Task: estimate the HSE06 ΔSCF on r2SCAN+rVV10 geometries result for a C atom (in a molecule with no bond to the surface; bonded to 2 O and C) of intact adsorbed EtCOOH on β-Si3N4(0001) with 6.0 NH2 and 6.0 NH per nm² (coverage 0.67 per nm²) (remark: not checked against measurements; less sure, as electrons probably drifted into a level that the hole pulls down).
Answer: core-level C 1s binding-energy shift relative to C bonded to 2 O and C in gaseous EtCOOH -2.27 eV

Q: What does r2SCAN ΔSCF on r2SCAN+rVV10 geometries give for a C atom (in CH3; bonded to 3 H, and to C of the surface) of reacted SiMe3(NMe2) (split into C4H12NSi (on C) and CH3 (on C)) on clean, symmetrically dimerized (2×1) diamond(100) surface (coverage = 0.99/nm2) (remark: not checked against measurements; other products may be lower)?
A: The C 1s core-level shift relative to C bonded to 3 H and one Si in gas-phase SiMe3(NMe2) is 0.17 eV, the initial-state contribution to ΔE_B(C 1s), referenced to the C site with one Si and 3 H neighbors in (CH3)3SiN(CH3)2(g) is 1.70 eV and the core-hole screening contribution to the C 1s BE shift with respect to C bonded to 3 H and one Si in the free Me3SiNMe2 molecule is -1.53 eV.